W2MoSi6 [C2/m, monoclinic], (010)-plane biaxial strain: +1% | DFT-r2SCAN | unit-cell parameter a: 8.527 Å | unit-cell edge length b: 3.192 Å | c lattice constant: 9.728 Å | mass per unit volume: 8.574 g cm⁻³ | mean nearest-neighbour (NN) spacing: 2.604 Å | minimum first-shell distance around Si: 2.596 Å
h-boron nitride [P63/mmc, hexagonal], [1-100] axis strained uniaxially by -1% | GFN1-xTB (tight binding) | lowest Γ-point phonon frequency excluding acoustic modes (imaginary reported as negative): 18.10 cm-1
ordered Sn0.75Si0.25O2 [Immm, orthorhombic], (001)-plane biaxial strain: +0.75% | DFT-PBEsol | direction-averaged hole mass m_h (harmonic mean): 1.387 m_0 | elastic strain energy: 1.742 meV per atom | half-trace of the in-plane stress tensor (compression negative): 3.706 GPa
zirconium diselenide (ZrSe2), freestanding sheet | DFT-r2SCAN | E_vac − E_CBM: 5.15 eV
MoIrSi [F-43m] | DFT-PBEsol (remark: without LO-TO splitting) | highest optical phonon frequency at Γ: 298 cm-1
Pd5AuSn2 [Amm2, orthorhombic] | WC (remark: doubtful: it includes the strain energy of another functional's geometry) | formation energy per atom: -0.44 eV per atom
HfPtTe4 [P2/m], at 1 GPa | r2SCAN+D3(BJ) | longest Te–X distance (X = first-shell neighbor): 2.873 Å | relative change in volume ΔV/V_0: -3.415 %
TaWNb2P4 [Amm2, orthorhombic], constrained to the TaWMo2P4 lattice | revTPSS | DOS within ~0.2 eV of E_F: 0.286 states/eV per atom